Crystal, Symmetry, Case, Method, Result
V15WC8, Cm, -, r²SCAN, K0 243 GPa
Ga3Nb12BO36, #8, -, r²SCANh, theoretical band-gap energy (incl. SOC) 3.91 eV; mass per unit volume 5.18 g cm⁻³; formation energy with respect to competing phases 137 meV per atom
ordered Mg0.2Zn0.8Se, #82, -, r²SCAN, mass per unit volume 4.83 g cm⁻³; formation energy with respect to competing phases 9 meV per atom; cohesive energy 2.99 eV per atom
Ba2CdTe3, #62, start: r²SCAN, G0W0@r²SCAN, G0W0-corrected r2SCAN minimum direct band gap 2.69 eV; minimum direct gap minus fundamental gap from G0W0 on top of r2SCAN 0.00 eV
Sc3Se, #62, -, r²SCAN+rVV10, formation energy per atom -0.9 eV per atom
MgCd7O8, P3m1, -, r²SCAN, mean atomic volume 16 Å³/atom
La3GaOS5, #62, -, HSEsol, magnetization M 0.0 μ_B/atom
Mg2Cd3TeS4, I-4m2, -, r²SCAN+rVV10, formation energy per atom -1.0 eV per atom
Ruddlesden–Popper NaLaTiO4, -, NSP calculation, r²SCAN, shear modulus 55.2 GPa; Young's modulus E 144 GPa
YCoIn5, P4/mmm, -, r²SCAN, mass per unit volume 7.79 g cm⁻³; formation energy with respect to competing phases 1 meV per atom; cohesive energy 3.28 eV per atom; density of states at the Fermi energy 0.32 per eV per atom
YVO4, I41/amd, permittivity: HSE06, "an optimally tuned hybrid (PBE-based, from HSE06's permittivity)", tuned short-range exact-exchange admixture 22.7 %; Wannier spread Ω of the orbital used for tuning 1.11 Å²
Ba2In5P5, #62, (001) slab, r²SCAN+rVV10, surface energy σ 0.8 J/m²
TlCu4Te3, P4/mmm, (103) surface, r²SCAN, surface energy σ 0.2 J/m²
La2Ru3Ga9, #63, (110) slab, r²SCAN, surface energy σ 1.4 J/m²
ordered ZnSe0.25S0.75, #215, -, HSE06, theoretical smallest valence-to-conduction band separation at the same k-point 3.08 eV
Na2Ni3O5, #2, -, r²SCAN+U+rVV10, mass per unit volume 5.18 g cm⁻³; formation energy with respect to competing phases 41 meV per atom